Calculated properties

Formula & Symmetry & System & Theory & Remark & Result & expt. \\
\hline
tungsten digermanide (WGe$_2$) & I4/mmm, No. 139 & (100)-oriented surface, 5.0 Å thin film & r2SCAN+rVV10 & - & workfunction 4.88 eV & - \\
GeNiPtSi & P2$_1$/m, No. 11 & (010)-oriented surface, 5.3 Å thin film & DFT (PBE) & - & workfunction 4.64 eV & - \\
As$_2$CuY & P4/nmm, No. 129 & (100)-oriented surface, 3.9 Å thin film & DFT (PBEsol) & - & workfunction 4.38 eV & - \\
TiFeO3 & R32 & - & DFT (PBE) & - & DOS near E$_F$ (about ±0.4 eV) 0.430 states/eV per atom; degree of spin polarisation around E$_F$ -97.39 %; maximum local spin moment 3.623 μ_B & TiFeO3 (R-3): ordered moment 4 μB (for Fe, approximate, neutron diffraction) \\
ordered Sn$_{0.5}$Ge$_{0.5}$Se$_{0.5}$Te$_{0.5}$ & R3m, No. 160 & (11-20)-oriented surface, 4.2 Å thin film & DFT-LDA & - & ionization energy 4.92 eV & - \\
CaH$_6$OsSr & F-43m, No. 216 & - & r2SCAN+SOC & - & volume 11.4 Å3/atom & - \\
β-tellurium trioxide & - & (11-20)-oriented surface, 10.1 Å thin film & DFT (PBE) & - & ionization energy 8.63 eV & - \\
TiO2(B) & C2/m & (001) surface, 6.3 Å film & DFT (PBEsol) & - & average nearest-neighbor distance 1.855 Å; z$_{max}$ − z$_{min}$ of the slab's atomic positions 4.606 Å; shortest interatomic distance d$_{min}$ 1.792 Å & - \\
TiW$_2$ & Fmmm, No. 69 & (100)-oriented surface, 4.8 Å thin film & SevenNet-l3i5 (machine-learned potential) & - & surface energy 3.85 J m⁻² & - \\
FeMn & Pm-3m, No. 221 & (110)-oriented surface, 5.9 Å thin film & DFT-LDA & - & magnetization M 1.44 μB per atom & - \\
GaSeTeTl & P3m1, No. 156 & 2D sheet, 2 layers thick & PBE+D3(BJ) & doubtful & conduction band minimum below the vacuum level 4.99 eV & - \\
beta-Ge3N4 & P63/m & (0001) surface, 7.7 Å film & revPBE+D3(BJ) & - & conduction band minimum below the vacuum level 4.82 eV & - \\
Bi$_2$MnS$_2$Te$_2$ & R3m, No. 160 & tin-for-bismuth substitution (SnBi) (next to 6 S), doped with 12.5% tin & rev-vdW-DF2 & - & a 4.069 Å; c-axis lattice parameter 39.55 Å; average distance from the dopant site to its 6 nearest neighbors 2.947 Å; atomic volume change ΔΩ/Ω$_0$ -0.772 % & - \\
TiNbO4 & - & (010) film, about 10 Å thick ({110} on the underlying tetragonal axes) & DFT-LDA & - & a 2.934 Å; cell length b 6.568 Å; average nearest-neighbor distance 1.914 Å; distance between the outermost atomic planes 9.245 Å & - \\
Bi2Te3-type In2Te3 & R-3m & sheet, 1 layer & DFT-LDA & - & workfunction 5.53 eV & - \\
Cd$_2$Hg$_3$Te$_6$Zn & P1, No. 1 & - & Stillinger-Weber (force field) & - & volume 32.8 Å3/atom & - \\
Al$_2$Ga$_4$N$_5$P & P3m1, No. 156 & neutral missing nitrogen atom (VN) (site 5 of 5), supercell of 36 atoms & DFT (r2SCAN) & - & DOS near E$_F$ (about ±0.4 eV) 0.140 states/eV per atom & - \\
Al$_4$MnNi$_3$ & P4/mmm, No. 123 & germanium-for-aluminum substitution (GeAl) (8-fold site), doped with 12.5% germanium & DFT (PBEsol) & - & a 2.816 Å; c-axis lattice parameter 12.08 Å; average distance from the dopant site to its 8 nearest neighbors 2.468 Å; atomic volume change ΔΩ/Ω$_0$ 0.308 % & - \\
ordered PbS$_{0.5}$Se$_{0.5}$ & R-3m, No. 166 & (11-20)-oriented surface, 6.5 Å thin film & rev-vdW-DF2 & - & surface energy 0.68 J m⁻² & - \\
W3Te5Se & - & sheet & DFT (PBEsol) & doubtful & conduction band minimum below the vacuum level 3.41 eV & - \\
ordered KCl$_{0.5}$Br$_{0.5}$ & R-3m, No. 166 & - & hybrid DFT (HSE06) & - & calculated minimum vertical band gap 5.692 eV & - \\
ordered ZnSe$_{0.5}$Te$_{0.5}$ & P3m1, No. 156 & (11-20)-oriented surface, 8.3 Å thin film & HSEsol & - & ionization energy 6.10 eV & - \\
ordered Cu$_2$Sb$_{0.5}$As$_{0.5}$ & P4mm, No. 99 & neutral missing antimony atom (VSb), supercell of 24 atoms & DFT (PBE) & - & average outward displacement of the defect's nearest neighbors -0.067 Å; maximum host-atom displacement Δr$_{max}$ 0.107 Å & - \\
VSnS4 & P2/m & - & PBE+D3(BJ) & - & a 5.419 Å; cell length b 3.441 Å; c-axis lattice parameter 6.268 Å; theoretical density 4.232 g cm⁻³; average nearest-neighbor distance 2.407 Å; conventional unit cell angle β 90.78 ° & - \\